DFT results

aqueous Si-N acid hydrolysis of Si(NH$_{2}$)$_{3}$-N(SiH$_{3}$)$_{2}$ (SiN cluster model) with H$_{3}$O⁺, explicit solvation by 3 further H2O, 1 mol dm⁻³ etchant, by an associative mechanism by r2SCAN-D4/SMD//B3LYP-D4 (remark: this method missed its lab check) → Gibbs energy of the third intermediate relative to the separated reactants (adduct, 25 °C) -99.6 kJ/mol, Gibbs energy of the fourth intermediate relative to the separated reactants (adduct, 25 °C) -33.8 kJ/mol, Gibbs energy of the fifth transition state relative to the separated reactants (H transfer, 25 °C) -29.2 kJ/mol, Gibbs energy of the fifth intermediate relative to the separated reactants (adduct, 25 °C) -35.0 kJ/mol, Gibbs energy of the sixth transition state relative to the separated reactants (Si-N breaks, 25 °C) -30.8 kJ/mol, Gibbs energy of the product complex relative to the separated reactants (25 °C) -112.6 kJ/mol
the aqueous cleavage of the Si-O bond of Si(NH2)2(OH)-OSiH3 (a cluster model of silicon oxynitride) by water, 3 further explicit waters, in pure water, associative path by PBE0-D3(BJ)/SMD//B3LYP-D4 (remark: this method missed its lab check) → Gibbs energy of the third intermediate relative to the separated reactants (adduct, 25 °C) -21.4 kJ/mol, Gibbs energy of the fourth transition state relative to the separated reactants (Si-O breaks, 25 °C) 31.9 kJ/mol, Gibbs energy of the product complex relative to the separated reactants (25 °C) -25.7 kJ/mol
the aqueous cleavage of the Si-N bond of Si(NH2)2F-NHSiH3 (a cluster model of silicon nitride) by NH2O⁻, 3 further explicit waters, etchant at 1 mol/L, associative path by ωB97M-V/SMD//B3LYP-D4 (remark: this method missed its lab check) → Gibbs energy of the third intermediate relative to the separated reactants (adduct, 25 °C) 0.3 kJ/mol, Gibbs energy of the fourth transition state relative to the separated reactants (H transfer, 25 °C) 27.9 kJ/mol, Gibbs energy of the fourth intermediate relative to the separated reactants (adduct, 25 °C) 26.9 kJ/mol, Gibbs energy of the product complex relative to the separated reactants (25 °C) -39.9 kJ/mol
aqueous-phase silicon–oxygen bond scission by H$_{3}$PO$_{4}$ in silicon oxynitride modeled as the Si(NHSiH$_{3}$)$_{2}$(OH)-OSiH$_{3}$ cluster, explicit solvation by 3 further H2O, 1 mol dm⁻³ etchant, by an associative mechanism by PBE0-D3(BJ)/SMD//B3LYP-D4 (remark: this method missed its lab check) → Gibbs energy of the third intermediate relative to the separated reactants (adduct, 25 °C) 22.8 kJ/mol, Gibbs energy of the fourth transition state relative to the separated reactants (2 H transfers, 25 °C) 29.2 kJ/mol, Gibbs energy of the fourth intermediate relative to the separated reactants (adduct, 25 °C) 11.6 kJ/mol, Gibbs energy of the fifth transition state relative to the separated reactants (Si-O breaks and H transfer, 25 °C) 63.9 kJ/mol, Gibbs energy of the product complex relative to the separated reactants (25 °C) 25.2 kJ/mol
cleavage of the Si–N bond of the silicon nitride cluster model Si(NH$_{2}$)F$_{2}$-NH$_{2}$ by HF in aqueous solution, explicit solvation by 3 further H2O, 1 mol dm⁻³ etchant, by an associative mechanism by r2SCAN-D4/SMD//B3LYP-D4 (remark: this method missed its lab check) → Gibbs energy of the third intermediate relative to the separated reactants (adduct, 25 °C) -63.4 kJ/mol, Gibbs energy of the fourth transition state relative to the separated reactants (Si-F forms, 25 °C) -31.9 kJ/mol, Gibbs energy of the fourth intermediate relative to the separated reactants (adduct, 25 °C) -114.7 kJ/mol, Gibbs energy of the fifth transition state relative to the separated reactants (Si-N breaks, 25 °C) -60.6 kJ/mol, Gibbs energy of the product complex relative to the separated reactants (25 °C) -82.1 kJ/mol
attack of two HF molecules in water that cleaves the Hf–O bond of Hf(OH)$_{3}$-OHf(OH)$_{3}$ (a molecular model of HfO$_{2}$), 1 M pre-complexed etchant, +3 explicit H2O, new metal-ligand bond forms first by PBE0-D3(BJ)/SMD//B3LYP-D4 (remark: this method missed its lab check; includes the metal's uptake of water; the metal may hold too few waters; forms with a further bridge, which can be much lower, were left out) → Gibbs energy of the third intermediate relative to the separated reactants (with the bond whole and a new group other than water on the metal, 25 °C) -129.9 kJ/mol, Gibbs energy of the fourth transition state relative to the separated reactants (Hf-O breaks, 25 °C) -123.3 kJ/mol, Gibbs energy of the product complex relative to the separated reactants (25 °C) -155.1 kJ/mol
the aqueous cleavage of the Si-N bond of Si(NH2)3-NHSi(CH3)3 (a cluster model of SiCN) by water, 3 further explicit waters, in pure water, associative path by ωB97M-V/C-PCM//B3LYP-D4 (remark: this method missed its lab check) → Gibbs energy of the third intermediate relative to the separated reactants (adduct, 25 °C) 28.4 kJ/mol, Gibbs energy of the fourth transition state relative to the separated reactants (Si-N breaks, 25 °C) 34.8 kJ/mol, Gibbs energy of the product complex relative to the separated reactants (25 °C) -19.0 kJ/mol
aqueous SiH$_{2}$(NH$_{2}$)-NHSiH$_{3}$ + H2O reaction assisted by H$_{3}$PO$_{4}$ (Si–N cleavage, cluster model of hydrogen-rich nitride or polysilazane), explicit solvation by 3 further H2O, 1 mol dm⁻³ etchant, by an associative mechanism by ωB97M-V/C-PCM//B3LYP-D4 (remark: this method missed its lab check) → Gibbs energy of the third intermediate relative to the separated reactants (adduct, 25 °C) -15.9 kJ/mol, Gibbs energy of the fourth intermediate relative to the separated reactants (adduct, 25 °C) -27.6 kJ/mol, Gibbs energy of the fifth transition state relative to the separated reactants (Si-O breaks, 25 °C) -3.4 kJ/mol, Gibbs energy of the fifth intermediate relative to the separated reactants (adduct, 25 °C) -24.5 kJ/mol, Gibbs energy of the product complex relative to the separated reactants (25 °C) -39.2 kJ/mol
Al–O bond cleavage in the aluminum silicate cluster model Al(OH)$_{2}$(H$_{2}$O)–OSi(OH)$_{3}$ by aqueous H$_{2}$O$_{2}$ with the reagent's O–O bond left intact, 3 extra explicit H2O, [etchant] = 1 M, incoming ligand coordinates to the metal first by DLPNO-CCSD(T)/CBS//B3LYP-D4 plus ωB97M-V/SMD solvation (remark: this method missed its lab check; includes the metal's uptake of water; the metal may hold too few waters; forms with a further bridge, which can be much lower, were left out) → Gibbs energy of the third intermediate relative to the separated reactants (with the bond whole and a new group other than water on the metal, 25 °C) 39.7 kJ/mol, Gibbs energy of the fourth transition state relative to the separated reactants (Al-O breaks, 25 °C) 60.6 kJ/mol, Gibbs energy of the product complex relative to the separated reactants (25 °C) 29.3 kJ/mol
Si-N bond breaking by H2O (H$_{2}$SO$_{4}$-assisted, aqueous, Si3N4 cluster model Si(NHSiH$_{3}$)$_{2}$(OH)-NHSiH$_{3}$), 3 additional explicit water molecules, 1 M preassociated etchant, associative pathway by r2SCAN-D4/SMD//B3LYP-D4 (remark: this method missed its lab check) → Gibbs energy of the third intermediate relative to the separated reactants (adduct, 25 °C) -5.0 kJ/mol, Gibbs energy of the fourth transition state relative to the separated reactants (Si-N breaks, 25 °C) 4.8 kJ/mol, Gibbs energy of the product complex relative to the separated reactants (25 °C) -45.5 kJ/mol
SiON wet-etch step in which F⁻ cleaves the Si-N bond of the model cluster Si(OSiH$_{3}$)$_{2}$(OH)-NHSiH$_{3}$ in water, explicit solvation by 3 further H2O, 1 mol dm⁻³ etchant, by an associative mechanism by ωB97M-V/C-PCM//B3LYP-D4 (remark: this method missed its lab check) → Gibbs energy of the third intermediate relative to the separated reactants (adduct, 25 °C) 43.6 kJ/mol, Gibbs energy of the product complex relative to the separated reactants (25 °C) 9.2 kJ/mol
HCl attack on a Ge(OH)F$_{2}$-OGe(OH)$_{3}$ cluster representing GeO$_{2}$ with Ge–O bond rupture in aqueous medium, 3 additional explicit water molecules, 1 M preassociated etchant, associative pathway by LC-ωPBE-D3(BJ)/SMD//B3LYP-D4 (remark: this method missed its lab check) → Gibbs energy of the third intermediate relative to the separated reactants (adduct, 25 °C) 1.6 kJ/mol, Gibbs energy of the fourth transition state relative to the separated reactants (Ge-O breaks, 25 °C) 10.6 kJ/mol, Gibbs energy of the product complex relative to the separated reactants (25 °C) -2.1 kJ/mol